Relaxed structures from a DFT study of Na on Zn's site at the threading screw (c-type) dislocation in ZnO (P63mc)

They can include metastable forms and reference structures, such as a clean host or a free molecule. Learned potentials proposed many of the starting structures, and made any amorphous part.

The defect in the dipole's cell (NaO336Zn335, charge +1, net moment 2 μB), relaxed in r2SCAN:
672
Lattice="17.7143 -19.567 2.6031 20.9673 19.567 -2.603 0 0 10.4225" pbc="T T T"
O 27.654 12.119 -1.478
O 18.05 12.114 -1.4
O 16.469 14.889 -1.41
O 21.24 12.127 -1.259
O 24.452 12.13 -1.288
Zn 14.755 10.265 -1.081
O 19.624 14.96 -1.135
O 22.845 14.951 -1.081
Zn 16.39 7.495 -0.866
Zn 27.7 10.238 -0.904
Zn 16.383 13.002 -0.856
Zn 26.074 7.443 -0.78
Zn 18.004 10.244 -0.798
O 21.212 17.76 -0.793
Zn 19.605 7.442 -0.679
Zn 22.844 7.444 -0.651
Zn 21.229 10.244 -0.677
Zn 24.464 10.246 -0.713
Zn 26.094 13.039 -0.692
Zn 24.465 4.643 -0.557
Zn 17.98 4.66 -0.592
Zn 19.612 13.049 -0.637
Zn 22.85 13.042 -0.583
Zn 21.218 4.656 -0.496
Zn 17.967 15.823 -0.5
Zn 21.226 15.83 -0.372
Zn 22.84 1.875 -0.25
O 35.611 1.854 -0.187
O 5.128 4.652 -0.098
Zn 1.878 0.897 0.131
Zn 5.119 0.89 0.116
O 8.303 4.781 0.09
Zn 14.574 -0.887 0.179
Zn 27.54 -0.858 0.189
Zn 8.318 0.847 0.203
Zn 37.306 0.889 0.202
O 9.769 2.137 0.182
O 32.255 1.782 0.344
O 34.047 4.63 0.296
Zn 34.037 0.81 0.411
O 9.991 7.472 0.412
Zn 16.335 -3.663 0.513
Zn 26.03 -3.676 0.509
Zn 6.731 3.668 0.511
O 11.595 10.28 0.548
O 11.451 -4.653 0.627
O 30.955 -4.632 0.638
O 11.643 4.661 0.604
Zn 30.759 -1.526 0.7
O 30.822 4.636 0.74
Zn 11.536 1.553 0.76
O 13.213 7.486 0.777
Zn 27.6 -6.573 0.914
Zn 13.122 -3.588 0.86
Zn 9.828 3.936 0.933
Zn 8.283 6.589 0.855
O 29.247 7.439 0.93
O 14.809 10.302 0.9
Zn 29.135 -3.929 0.952
Zn 32.51 3.656 1.049
O 8.284 -4.618 1.106
O 13.434 2.007 1.083
O 14.828 4.709 1.131
O 16.421 7.486 1.113
O 27.637 10.238 1.075
O 16.423 13.108 1.113
O 32.648 -1.95 1.243
O 9.958 -1.72 1.225
O 29.215 1.828 1.158
O 27.603 4.645 1.169
Zn 11.54 6.545 1.212
O 26.02 7.445 1.197
O 18.025 10.284 1.178
Zn 11.567 -6.505 1.254
Zn 30.862 -6.503 1.303
O 19.609 7.441 1.3
O 22.821 7.441 1.329
O 21.224 10.267 1.301
O 24.43 10.27 1.266
O 19.631 13.101 1.34
O 26.047 13.087 1.29
Zn 9.952 -9.329 1.398
O 5.104 -4.618 1.421
O 17.983 4.618 1.388
O 24.426 4.615 1.424
Zn 30.919 6.498 1.382
Zn 13.14 9.362 1.37
O 22.835 13.084 1.395
Zn 9.975 -3.698 1.525
O 21.204 4.619 1.484
Zn 14.735 12.174 1.523
O 18.018 15.921 1.473
Zn 8.353 -6.517 1.627
O 6.713 -1.814 1.597
O 26.059 1.804 1.607
Zn 29.287 3.75 1.616
Zn 14.751 6.602 1.645
Zn 29.306 9.308 1.553
O 21.23 15.89 1.605
Zn 32.468 -3.855 1.71
Zn 30.915 1.054 1.697
O 16.341 1.776 1.656
O 19.578 1.809 1.729
O 22.824 1.808 1.732
Zn 13.144 3.844 1.656
Zn 27.681 6.533 1.721
Zn 16.361 9.367 1.692
O 3.496 -1.812 1.766
O 35.661 -1.785 1.781
Zn 26.061 9.312 1.809
Zn 17.981 12.144 1.831
Zn 27.671 12.075 1.762
Zn 16.305 14.982 1.807
Zn 17.965 6.528 1.891
Zn 24.448 6.517 1.944
Zn 19.596 9.323 1.885
Zn 22.834 9.32 1.926
Zn 24.458 12.119 1.945
Zn 6.762 -3.745 2.021
O 21.168 -0.978 2.048
Zn 16.328 3.73 1.987
Zn 26.072 3.73 2.033
Zn 21.209 6.524 1.997
Zn 21.218 12.12 1.973
O 17.903 -0.991 2.068
O 24.408 -0.984 2.065
O 1.876 0.975 2.113
O 5.14 0.982 2.104
Zn 19.586 14.922 2.1
Zn 3.51 -3.739 2.193
O 14.544 -1.045 2.211
O 27.574 -0.989 2.16
O 8.364 1.014 2.204
Zn 27.708 0.952 2.237
O 37.292 0.977 2.182
Zn 19.574 3.737 2.162
Zn 22.824 3.731 2.172
Zn 22.841 14.904 2.15
O 19.563 -3.756 2.347
Zn 8.258 -0.923 2.295
Zn 11.053 -0.634 2.271
Zn 14.626 0.962 2.283
O 22.817 -3.758 2.357
O 30.592 -0.752 2.385
Zn 17.952 0.948 2.44
Zn 24.46 0.954 2.431
O 33.999 0.985 2.387
Zn 21.212 17.685 2.426
O 19.587 -14.922 2.465
O 21.196 -6.534 2.539
O 16.312 -3.755 2.492
O 26.073 -3.756 2.499
Zn 33.943 -1.051 2.532
Zn 1.88 -0.957 2.522
Zn 5.124 -0.959 2.461
Zn 21.201 0.951 2.462
O 6.759 3.758 2.501
O 16.32 -14.932 2.586
O 21.209 -12.125 2.608
O 19.583 -9.332 2.639
O 17.958 -6.535 2.604
O 24.449 -6.537 2.629
Zn 37.294 -0.968 2.55
O 17.963 -12.141 2.653
O 24.426 -12.074 2.72
O 22.817 -9.31 2.663
O 11.543 1.125 2.699
O 16.35 -9.349 2.766
O 26.074 -9.32 2.847
O 14.722 -6.578 2.819
O 13.073 -3.796 2.849
Zn 16.277 -1.809 2.84
Zn 19.543 -1.833 2.778
Zn 22.783 -1.833 2.786
Zn 3.507 1.823 2.831
O 8.355 6.577 2.831
O 14.721 -12.132 2.851
O 27.683 -6.527 2.89
O 29.301 -3.758 2.892
Zn 25.982 -1.823 2.905
Zn 6.724 1.829 2.927
O 9.954 3.857 2.884
Zn 21.214 -15.891 3.014
O 13.106 -9.332 3.036
Zn 21.186 -4.629 3.041
Zn 35.7 1.777 3.025
O 32.48 3.771 3.03
Zn 17.982 -15.891 3.056
Zn 17.964 -4.627 3.109
Zn 24.417 -4.628 3.114
Zn 29.116 -1.793 3.137
Zn 5.108 4.635 3.123
Zn 19.601 -13.089 3.202
Zn 22.815 -13.081 3.236
O 11.484 -12.133 3.166
Zn 19.591 -7.448 3.22
Zn 22.803 -7.428 3.239
O 11.494 -6.517 3.235
Zn 9.82 1.93 3.231
O 11.604 6.512 3.195
Zn 14.759 -15.921 3.265
Zn 16.377 -13.096 3.323
Zn 17.994 -10.281 3.312
Zn 21.203 -10.264 3.264
O 30.913 -6.464 3.285
Zn 14.77 -4.678 3.315
O 13.21 9.315 3.349
Zn 24.404 -10.222 3.377
O 9.89 -9.323 3.377
Zn 16.391 -7.467 3.352
Zn 26.016 -7.437 3.418
Zn 27.608 -4.626 3.408
Zn 13.187 -1.936 3.41
Zn 8.258 4.695 3.397
O 30.857 6.48 3.364
Zn 14.774 -10.269 3.507
O 9.773 -3.839 3.495
Zn 32.675 1.895 3.549
Zn 34.176 4.66 3.485
O 29.251 9.294 3.533
O 14.819 12.142 3.502
Zn 13.16 -13.079 3.588
Zn 27.644 -10.223 3.63
O 8.257 -6.553 3.608
O 32.513 -3.673 3.62
O 13.139 3.597 3.623
O 29.182 3.758 3.6
O 14.786 6.472 3.62
Zn 9.93 7.47 3.63
Zn 13.17 -7.461 3.657
Zn 29.244 -7.408 3.732
O 30.842 1.246 3.676
O 27.622 6.516 3.7
O 16.407 9.304 3.669
O 27.638 12.098 3.741
Zn 11.559 -10.272 3.819
Zn 11.549 -4.634 3.827
O 26.03 9.308 3.787
Zn 11.548 10.293 3.781
O 18.031 12.124 3.807
O 16.446 14.973 3.789
Zn 30.832 -4.582 3.902
Zn 11.478 4.661 3.857
O 17.996 6.473 3.87
O 24.425 6.474 3.924
O 19.622 9.295 3.862
O 22.833 9.301 3.905
O 24.448 12.135 3.924
Zn 9.955 -7.465 4.025
O 6.688 -3.65 4.011
O 11.345 -1.358 3.986
O 26.024 3.649 4.018
O 16.365 3.651 3.965
Zn 30.929 4.603 3.961
O 21.214 6.482 3.975
Zn 13.125 7.465 4.023
O 21.237 12.124 3.953
O 19.584 3.679 4.14
Zn 29.308 7.429 4.149
Zn 14.751 10.277 4.13
O 19.634 14.947 4.084
O 22.856 14.95 4.131
O 3.475 -3.677 4.173
O 27.594 0.804 4.244
O 22.807 3.674 4.15
O 8.185 -0.792 4.275
O 14.608 0.841 4.283
Zn 12.78 1.742 4.346
Zn 29.145 1.943 4.313
Zn 14.689 4.626 4.325
Zn 16.348 7.45 4.339
Zn 27.69 10.219 4.317
Zn 16.37 13.072 4.3
Zn 8.278 -4.77 4.387
Zn 9.558 -2.146 4.359
O 5.067 -0.879 4.44
O 17.93 0.892 4.417
O 21.185 0.895 4.441
O 24.418 0.88 4.413
Zn 27.647 4.694 4.412
Zn 26.052 7.455 4.435
Zn 17.98 10.247 4.4
O 21.257 17.756 4.409
Na 31.78 -1.516 4.503
O 1.861 -0.892 4.5
O 37.312 -0.888 4.525
O 34.062 -0.804 4.474
Zn 19.583 7.44 4.527
Zn 21.216 10.24 4.533
Zn 24.452 10.253 4.499
Zn 26.09 13.047 4.521
Zn 5.111 -4.659 4.646
Zn 17.935 4.647 4.621
Zn 22.828 7.444 4.561
Zn 19.604 13.037 4.572
Zn 22.845 13.042 4.629
Zn 24.441 4.644 4.654
Zn 21.194 4.654 4.713
Zn 17.986 15.829 4.691
O 16.337 -1.877 4.829
O 19.579 -1.877 4.759
O 22.836 -1.88 4.768
O 3.522 1.871 4.812
Zn 16.24 1.862 4.785
Zn 21.236 15.828 4.832
Zn 6.682 -1.875 4.921
O 26.117 -1.87 4.889
Zn 35.62 -1.855 4.927
O 6.822 1.864 4.911
Zn 19.551 1.877 4.948
Zn 26.062 1.855 4.863
O 17.971 -15.824 5.036
O 21.223 -15.821 4.995
O 21.211 -4.653 5.021
Zn 3.479 -1.884 5.002
Zn 22.811 1.873 4.958
O 35.665 1.874 5.014
O 17.957 -4.653 5.088
O 24.48 -4.65 5.097
O 29.438 -1.861 5.076
O 5.155 4.642 5.106
O 14.726 -15.844 5.241
O 19.601 -13.043 5.18
O 22.841 -13.028 5.217
O 21.218 -10.239 5.243
O 19.592 -7.448 5.199
O 22.842 -7.432 5.219
O 10.147 1.888 5.16
O 16.352 -13.05 5.302
O 17.985 -10.265 5.29
O 16.377 -7.493 5.33
O 14.784 -4.778 5.295
Zn 17.968 -0.887 5.29
Zn 21.204 -0.898 5.277
Zn 24.453 -0.891 5.3
Zn 1.894 0.896 5.342
Zn 5.155 0.892 5.331
O 24.458 -10.216 5.354
O 26.097 -7.435 5.395
O 27.756 -4.635 5.377
O 13.321 -2.132 5.385
Zn 27.786 -0.906 5.362
Zn 14.773 -0.843 5.398
Zn 8.495 0.889 5.41
Zn 37.326 0.879 5.412
O 8.41 4.657 5.365
Zn 17.974 -17.748 5.473
O 14.734 -10.246 5.486
O 32.574 2.049 5.535
O 34.128 4.733 5.468
O 13.123 -13.023 5.564
O 27.713 -10.228 5.609
O 13.101 -7.468 5.64
Zn 19.593 -3.678 5.58
Zn 22.83 -3.685 5.583
Zn 34.117 0.794 5.606
O 10.004 7.456 5.609
Zn 19.606 -14.944 5.697
O 29.354 -7.421 5.712
Zn 16.361 -3.665 5.703
Zn 26.068 -3.671 5.73
Zn 6.749 3.665 5.741
Zn 16.386 -14.952 5.817
Zn 21.21 -12.117 5.84
O 11.498 -10.273 5.8
Zn 17.992 -6.483 5.829
Zn 21.208 -6.48 5.773
O 11.447 -4.653 5.824
O 11.632 4.656 5.829
O 11.599 10.26 5.76
Zn 18.001 -12.141 5.885
Zn 19.602 -9.302 5.871
Zn 22.812 -9.283 5.9
Zn 24.439 -6.474 5.865
O 31.009 -4.57 5.895
Zn 24.404 -12.086 5.966
Zn 16.405 -9.338 6.001
O 9.881 -7.472 6.008
Zn 11.554 -1.54 5.966
O 30.833 4.615 5.965
Zn 8.336 6.503 6.05
O 13.201 7.457 6
Zn 14.795 -12.119 6.076
Zn 26.043 -9.289 6.076
Zn 14.812 -6.582 6.071
Zn 27.669 -6.469 6.105
Zn 13.265 -3.928 6.141
Zn 29.3 -3.547 6.059
Zn 9.961 3.597 6.073
O 29.242 7.454 6.133
O 14.809 10.266 6.109
Zn 13.167 -9.334 6.266
O 9.656 -1.998 6.305
Zn 30.92 1.634 6.291
O 29.059 1.939 6.314
Zn 32.638 3.872 6.333
O 14.806 4.624 6.298
O 16.406 7.449 6.316
O 27.653 10.278 6.295
O 16.465 12.999 6.28
Zn 11.566 -12.142 6.402
Zn 11.556 -6.532 6.438
O 8.264 -4.698 6.362
O 13.133 1.73 6.415
O 27.582 4.686 6.393
Zn 11.524 6.513 6.448
O 26.017 7.47 6.414
O 18.034 10.234 6.378
Zn 30.872 -6.433 6.523
O 19.615 7.428 6.507
O 22.826 7.441 6.54
O 21.232 10.263 6.513
O 24.436 10.282 6.478
O 26.064 13.103 6.501
Zn 9.955 -9.342 6.607
O 5.107 -4.61 6.627
O 17.985 4.621 6.604
O 24.43 4.611 6.635
Zn 30.912 6.513 6.569
Zn 13.14 9.334 6.578
O 19.641 13.085 6.553
O 22.847 13.089 6.607
Zn 13.115 3.708 6.72
O 21.211 4.615 6.693
Zn 14.751 12.135 6.72
O 18.053 15.916 6.685
Zn 32.5 -3.611 6.813
O 32.613 -1.644 6.762
O 16.374 1.818 6.783
Zn 14.739 6.524 6.818
Zn 29.312 9.323 6.764
O 21.257 15.894 6.811
Zn 8.342 -6.589 6.877
Zn 9.951 -3.832 6.879
O 6.752 -1.769 6.894
O 35.78 -1.799 6.93
O 19.59 1.813 6.931
O 22.834 1.804 6.941
O 26.08 1.767 6.852
Zn 29.245 3.827 6.894
Zn 27.674 6.572 6.947
Zn 16.361 9.33 6.891
O 3.518 -1.806 6.983
Zn 26.074 9.342 7.023
Zn 18.022 12.074 7.045
Zn 16.478 14.777 7.047
Zn 17.966 6.529 7.1
Zn 19.613 9.304 7.096
Zn 22.846 9.32 7.137
Zn 6.764 -3.723 7.223
Zn 16.329 3.749 7.208
Zn 26.071 3.711 7.235
Zn 21.216 6.519 7.207
Zn 24.454 6.516 7.154
Zn 21.238 12.114 7.184
Zn 24.478 12.132 7.155
O 17.945 -0.98 7.279
O 21.207 -0.979 7.259
O 24.476 -0.994 7.282
O 1.892 0.98 7.326
O 5.169 0.994 7.316
Zn 19.633 14.904 7.308
Zn 3.518 -3.735 7.41
O 27.836 -1.08 7.406
O 14.727 -1.005 7.398
O 8.531 1.047 7.443
O 37.303 0.986 7.402
Zn 19.579 3.738 7.366
Zn 22.828 3.727 7.384
Zn 22.871 14.909 7.361
O 17.964 -17.696 7.456
Zn 8.472 -0.96 7.516
Zn 12.027 0.66 7.466
Zn 14.829 0.932 7.487
Zn 27.741 0.907 7.473
O 19.585 -3.751 7.56
O 22.837 -3.762 7.564
Zn 17.966 0.961 7.636
O 34.031 1.037 7.623
O 19.604 -14.923 7.677
O 16.334 -3.754 7.694
O 26.09 -3.774 7.708
Zn 1.909 -0.951 7.737
Zn 5.145 -0.946 7.687
Zn 34.249 -0.924 7.682
Zn 31.469 -0.559 7.702
Zn 24.458 0.945 7.652
Zn 21.206 0.951 7.671
O 6.771 3.755 7.72
Zn 21.273 17.681 7.651
O 16.349 -14.917 7.798
O 21.225 -12.131 7.82
O 17.971 -6.536 7.811
O 21.209 -6.537 7.751
O 24.455 -6.54 7.843
Zn 37.371 -0.958 7.756
O 17.979 -12.135 7.864
O 24.465 -12.124 7.941
O 19.595 -9.334 7.85
O 22.833 -9.328 7.877
O 11.552 -1.103 7.896
O 16.365 -9.335 7.979
O 14.743 -6.566 8.048
Zn 19.582 -1.827 7.993
Zn 22.829 -1.836 7.99
Zn 26.088 -1.829 8.048
Zn 3.53 1.831 8.036
O 8.365 6.577 8.025
O 14.754 -12.092 8.055
O 26.076 -9.341 8.052
O 27.692 -6.576 8.079
O 13.139 -3.846 8.092
O 29.333 -3.817 8.053
Zn 16.366 -1.824 8.114
Zn 6.801 1.81 8.076
O 10.013 3.801 8.063
Zn 21.231 -15.89 8.224
O 13.109 -9.321 8.246
O 30.854 1.141 8.212
Zn 35.728 1.825 8.248
Zn 17.997 -15.891 8.267
Zn 17.988 -4.63 8.31
Zn 21.207 -4.63 8.251
Zn 24.432 -4.629 8.336
O 32.492 3.77 8.301
Zn 5.121 4.624 8.345
Zn 19.612 -13.09 8.414
O 11.491 -12.118 8.385
Zn 19.602 -7.449 8.431
Zn 22.814 -7.441 8.449
O 11.493 -6.498 8.421
Zn 13.27 -1.917 8.424
O 11.6 6.521 8.43
Zn 14.78 -15.904 8.456
Zn 16.389 -13.084 8.533
Zn 22.828 -13.092 8.451
Zn 18.005 -10.278 8.527
Zn 21.212 -10.27 8.476
O 30.928 -6.496 8.505
Zn 8.317 4.681 8.532
Zn 24.42 -10.261 8.581
O 9.891 -9.298 8.589
Zn 16.412 -7.463 8.579
Zn 26.021 -7.457 8.616
Zn 14.837 -4.681 8.603
Zn 27.634 -4.675 8.551
Zn 29.172 -1.963 8.597
Zn 9.892 1.942 8.627
O 30.85 6.487 8.55
O 13.209 9.324 8.56
Zn 14.787 -10.239 8.725
O 13.314 3.843 8.691
Zn 34.2 4.663 8.748
O 29.254 9.294 8.743
O 14.829 12.13 8.707
Zn 13.2 -13.006 8.812
Zn 27.645 -10.244 8.836
O 32.681 -3.866 8.798
O 9.957 -3.58 8.847
Zn 32.598 1.882 8.769
O 14.836 6.557 8.8
Zn 13.17 -7.448 8.858
Zn 29.252 -7.427 8.94
O 8.309 -6.459 8.852
O 29.244 3.646 8.863
O 27.647 6.48 8.923
Zn 9.923 7.461 8.851
O 16.427 9.333 8.873
Zn 11.558 -10.252 9.032
Zn 11.541 4.64 9.029
O 26.045 9.302 8.999
Zn 11.536 10.266 8.991
Zn 11.618 -4.645 9.077
Zn 30.874 -4.603 9.062
O 18.014 6.483 9.083
O 24.439 6.472 9.132
O 19.636 9.293 9.076
O 22.841 9.301 9.115
O 6.727 -3.644 9.201
O 31.049 -1.527 9.245
O 11.735 1.364 9.192
O 26.043 3.648 9.215
O 16.4 3.653 9.198
Zn 30.93 4.636 9.186
O 21.23 6.481 9.186
Zn 13.14 7.471 9.216
Zn 9.972 -7.444 9.258
O 19.613 3.677 9.346
O 3.508 -3.674 9.388
O 22.828 3.674 9.362
Zn 29.315 7.434 9.373
O 8.493 -0.838 9.516
O 14.893 0.796 9.468
O 27.693 0.804 9.473
Zn 6.747 -7.434 9.571
Zn 8.41 -4.61 9.555
Zn 10.334 -1.731 9.581
O 18.014 0.879 9.616
O 24.45 0.881 9.63
Zn 29.405 1.803 9.577
Zn 13.523 2.152 9.56
Zn 27.694 4.64 9.618
Zn 14.812 4.774 9.578
Zn 32.887 -2.208 9.719
O 1.911 -0.894 9.716
O 5.164 -0.888 9.664
O 37.375 -0.883 9.736
O 34.234 -0.827 9.666
O 21.219 0.89 9.65
Zn 5.161 -4.64 9.86
Zn 6.86 -1.854 10.022
O 19.537 -1.878 9.974
O 22.786 -1.889 9.969
O 26.002 -1.907 10.028
O 3.499 1.873 10.018
Zn 26.111 1.86 10.043
O 16.245 -1.864 10.099
O 6.748 1.878 10.066
Zn 16.403 1.877 10.105
O 17.977 -15.817 10.248
O 21.23 -15.814 10.203
O 21.182 -4.655 10.231
Zn 3.55 -1.877 10.206
Zn 35.787 -1.904 10.237
Zn 19.606 1.883 10.17
O 24.437 -4.663 10.315
O 17.92 -4.648 10.293
O 14.73 -15.814 10.442
O 19.594 -13.037 10.392
O 22.835 -13.04 10.429
O 19.568 -7.444 10.411
O 22.816 -7.441 10.427
O 12.913 -1.884 10.353
O 16.349 -13.037 10.514
O 17.965 -10.247 10.505
O 21.204 -10.242 10.454
O 27.618 -4.779 10.533
Zn 17.916 -0.891 10.507
Zn 21.167 -0.901 10.488
Zn 24.389 -0.897 10.504
O 24.436 -10.239 10.558
O 26.042 -7.49 10.595
O 16.331 -7.449 10.555
O 14.668 -4.655 10.572
O 28.99 -2.151 10.566
Zn 17.992 -17.739 10.683
O 14.725 -10.24 10.702
O 13.121 -13.031 10.789
O 27.7 -10.241 10.819
O 13.083 -7.457 10.837
Zn 19.566 -3.681 10.79
Zn 22.8 -3.686 10.798
Zn 19.614 -14.939 10.907
O 29.322 -7.446 10.927
Zn 16.396 -14.938 11.026
O 11.495 -10.264 11.01
Zn 17.973 -6.476 11.048
Zn 21.19 -6.482 10.983
Zn 17.997 -12.126 11.096
Zn 21.209 -12.12 11.052
Zn 19.593 -9.299 11.083
Zn 22.802 -9.291 11.107
Zn 24.414 -6.488 11.07
Zn 24.407 -12.109 11.165
Zn 16.385 -9.305 11.213
O 9.89 -7.456 11.234
Zn 14.794 -12.111 11.297
Zn 26.016 -9.33 11.29
Zn 14.753 -6.497 11.267
Zn 13.162 -9.315 11.479
Zn 11.558 -12.134 11.608
O 17.947 -17.696 12.665
